HfNbSeSTe$_{2}$, 2D slab, uniaxial strain ε$_{yy}$ = +1.2%, y in-plane and ⊥ shortest lattice vector; LDA (remark: doubtful); density of states N(E) averaged over approximately E$_{F}$ ± 0.2 eV: 0.636 states/eV per atom
TiIrSi$_{2}$ (P4/mmm); r²SCAN; density of states N(E) averaged over approximately E$_{F}$ ± 0.2 eV: 0.461 states/eV per atom; Fermi-surface average of v$_{F}$: 4.826 10⁵ m/s
NbCrCN (P3m1); PBEsol; density of states N(E) averaged over approximately E$_{F}$ ± 0.2 eV: 0.485 states/eV per atom; Fermi-surface average of v$_{F}$: 2.693 10⁵ m/s
ZnGeO$_{2}$ (P4/nmm); rVV10; density of states N(E) averaged over approximately E$_{F}$ ± 0.2 eV: 0.144 states/eV per atom
GaSnB2 (R-3m), at 7.5 GPa; PBE; density of states N(E) averaged over approximately E$_{F}$ ± 0.2 eV: 0.376 states/eV per atom; Fermi-surface average of v$_{F}$: 11.76 10⁵ m/s
B2 TiRu (Pm$\bar{3}$m); rSCAN; density of states N(E) averaged over approximately E$_{F}$ ± 0.2 eV: 0.238 states/eV per atom; Fermi-surface average of v$_{F}$: 6.960 10⁵ m/s
ZrTaTi$_{2}$Si$_{4}$ (Pmmm), at p = 6 GPa; r²SCAN; density of states N(E) averaged over approximately E$_{F}$ ± 0.2 eV: 0.477 states/eV per atom
Si2GeSn (P3m1), -1.6% uniaxial strain along [11-20]; LDA; density of states N(E) averaged over approximately E$_{F}$ ± 0.2 eV: 0.079 states/eV per atom
L12-ordered Fe$_{3}$Pt; PBEsol; density of states N(E) averaged over approximately E$_{F}$ ± 0.2 eV: 1.096 states/eV per atom; Fermi-surface average of v$_{F}$: 3.260 10⁵ m/s; spin polarization ratio near the Fermi energy: -47.20 %; shear modulus (VRH average): 54.70 GPa; VRH Young's modulus: 150.2 GPa; stiffness matrix element C11: 224.8 GPa
Ni4SiGe3 (Pm), +2.4% shear strain between [001] and [100]; r²SCAN; density of states N(E) averaged over approximately E$_{F}$ ± 0.2 eV: 0.267 states/eV per atom
Ti (I4/mmm); r²SCAN; density of states N(E) averaged over approximately E$_{F}$ ± 0.2 eV: 1.949 states/eV per atom; Fermi-surface average of v$_{F}$: 3.151 10⁵ m/s
TiMoCN (P3m1); vdW-DF2; density of states N(E) averaged over approximately E$_{F}$ ± 0.2 eV: 0.498 states/eV per atom; Fermi-surface average of v$_{F}$: 3.007 10⁵ m/s
HfMoCN (P3m1); TPSS; density of states N(E) averaged over approximately E$_{F}$ ± 0.2 eV: 0.355 states/eV per atom; Fermi-surface average of v$_{F}$: 3.932 10⁵ m/s
TiWTe4 (P-6m2), on the lattice of NbWTe4; LDA (VWN); density of states N(E) averaged over approximately E$_{F}$ ± 0.2 eV: 0.385 states/eV per atom
eta-AuSn4 (Ccce), -0.8% biaxial strain in the (010) plane; PBE; density of states N(E) averaged over approximately E$_{F}$ ± 0.2 eV: 0.454 states/eV per atom; average in-plane stress (tensile positive): -0.750 GPa
Ag$_{2}$PdPbO$_{4}$ (I$\bar{4}$m2); PBE; density of states N(E) averaged over approximately E$_{F}$ ± 0.2 eV: 0.455 states/eV per atom